Crystal, Symmetry, Functional, Result
Y2W2O7, I4_1/a, "r2SCAN+U, with HSE06's ε∞", total (electronic + ionic) dielectric constant 24
La3As2O, Pnma, r2SCAN+rVV10, crystallographic density Dx 6.24 g/cm3; formation energy with respect to competing phases 33 meV atom⁻¹; cohesive energy (E_coh) 5.84 eV/atom; N(EF) 0.53 per eV per atom